First-principles data

| formula | symmetry | case | theory | remark | result |
|---|---|---|---|---|---|
| charge-compensated V-doped monoclinic ZrO$_{2}$ (P21/c) with V on 12.5% of the metal sites and metal vacancies on 3.12% of the metal sites | - | no applied stress, one SQS realization with cell contents Zr$_{27}$V$_{4}$O$_{64}$ | HSE06 hybrid DFT | not checked against measurements | computed band-gap energy (counting any defect levels) 3.9 eV |
| sapphire (aluminium oxide) | - | Y-for-Al substitution, charge +1, spin 1/2, about C1 symmetry, nucleus: O with 4 Al at 1.87 to 2.01 Å, 2.49 Å from the atom with the most spin | PBEsol on HSE06 geometries | - | ¹⁷O hyperfine coupling (A$_{xx}$ + A$_{yy}$ + A$_{zz}$)/3 -6.92 MHz; b(¹⁷O) in A∥ = a + 2b -18.3 MHz; ∫(ρ↑ − ρ↓) dV over the atom's Voronoi cell 0.113 electrons |
| SiO$_{2}$ (amorphous, Si:OH = 6:1, model formula Si$_{36}$O$_{75}$H$_{6}$) | - | one H2 molecule, most favorable site in one cell, center to nearest glass atom 2.91 Å before insertion, shortest contact after insertion 2.71 Å for H–H | PBE0-D3(BJ) on r2SCAN+rVV10 geometries | not checked against measurements; the glass is a bond-switching model | incorporation energy relative to the isolated gas species (negative if bound) -0.15 eV |
| monoclinic HfO2 | P21/c | N on O's site next to N on O's site, charge +3, spin 1/2, on the O site with 3 Hf at a mean 2.08 Å and the O site with 3 Hf at a mean 2.08 Å, about C1 symmetry, nucleus: O with 4 Hf at 2.14 to 2.26 Å, 2.98 Å from the atom with the most spin | r2SCAN on HSE06 geometries | - | C$_{Q}$(¹⁷O) -0.47 MHz; ∫(ρ↑ − ρ↓) dV over the atom's Voronoi cell 0.015 electrons |
| Si$_{3}$N$_{4}$ (amorphous, surface NH$_{2}$: 4.3 nm⁻², surface NH: 4.3 nm⁻²) | - | etch step (*N)3Si(NH2) + HF(g) → (*N)2SiF(NH2) + *NH (HF breaking the Si-N back bond, with a neighbouring group of the surface as the proton's relay), initial d(Si-N) = 1.73, 1.73, 1.79, 1.79 Å at the reacting Si, 1.79 Å bond broken, cell area 1.16 nm² | RPBE//r2SCAN+rVV10 | r2SCAN+rVV10 missed its lab check on barriers; a higher saddle may lie on the way; its edge-sharing tetrahedra may be unusually reactive; one patch of a glass that a learned potential made; one site of one small amorphous model; the surface is metastable, as it has a lower form | energy barrier from the adsorbed reactants to the transition state 1.55 eV; TS energy relative to isolated reactants 0.91 eV; reverse activation energy 2.57 eV |
| clean W(110) | - | reaction Mo(CO)6 → Mo(CO)5* + CO* at a full inhibitor layer of 2,2,6,6-tetramethyl-3,5-heptanedione (enol) (bound by Hthd → C11H19O2* + ½ H2; 1.3 per nm²), A = 1.48 nm², P = 10 Pa | transition-state theory on r2SCAN+rVV10 | not checked against measurements; from a constrained structure, not a true saddle; its electronic state is in doubt; the rate leaves out the wait in a deeper state, so may be far too fast; the top may be a constrained point on the way into the layer; with estimated vibrations | log10 of the net rate per site in s⁻¹ at 150 °C, ignoring competing reactions -8.6; log10 of the net rate per site in s⁻¹ at 250 °C, ignoring competing reactions -7.4; log10 of the net rate per site in s⁻¹ at 350 °C, ignoring competing reactions -6.5 |
| Σ59(553)[1-10] symmetric tilt GB in fcc Ag | - | - | r2SCAN meta-GGA | not checked against measurements | Griffith work of fracture to the crystal's plain, relaxed surfaces 1.53 J/m²; work of separation of the perfect crystal along the grain boundary planes 2.00 J/m² |
| Mo(PF$_{2}$)$_{2}$(PF$_{3}$)$_{2}$* fragmentation step giving Mo(PF$_{2}$)$_{2}$(PF$_{3}$)* + PF$_{3}$* on an Mo(110) slab | - | - | harmonic transition-state theory on optB88-vdW//rev-vdW-DF2 | the same calculation in rev-vdW-DF2 missed its lab check on barriers; a ligand is bound by another atom than usual; only an estimate, as no saddle converged | log10 of the reverse rate constant in s⁻¹ at 300 °C, per site at unit coverages 3.6 |